According to a mean-field microkinetic model on r2SCAN+rVV10//rev-vdW-DF2 (worse than guessing on published processes), thermal ALD of Mo on Mo(110) from MoCp(CO)2(NO), then O2, then CH3OH (doses: 10 Pa for 2 s then 100 Pa for 10 s then 100 Pa for 10 s, with 5 s purges) (remark: this model missed its lab check; the model has no sink for the precursor's carbon, so any that stays limits growth; saturation is unsure, as dense layers rebuild the surface; self-limited growth, with solid MoO2 favoured) has a net number of Mo atoms deposited per unit area per cycle at 400 °C of 0.91 atoms/nm².
At the a mean-field microkinetic model on RPBE//rev-vdW-DF2 (worse than guessing on published processes) level, thermal ABC-type ALD of MoSi2 (A = MoO2Cl2, B = SiCl4, C = H2) on Si-terminated tetragonal MoSi2(112) (doses: 10 Pa for 2 s then 100 Pa for 10 s then 100 Pa for 10 s, with 5 s purges) (remark: this model missed its lab check; some by-products' volatility is assumed; saturation is unsure, as dense layers rebuild the surface; no growth of MoSi2, with solid SiO2 favoured; that may be false, as this functional puts deposition too far uphill) shows a net number of Mo atoms deposited per unit area per cycle at 300 °C of 0.00 atoms/nm² and a net number of Si atoms deposited per unit area per cycle at 300 °C of 0.00 atoms/nm².